First-principles data

Task: estimate the r2SCAN+rVV10 result for Cd2Cs2Te3 (C2/c).
Answer: net magnetic moment μ 0.00 Bohr magnetons per atom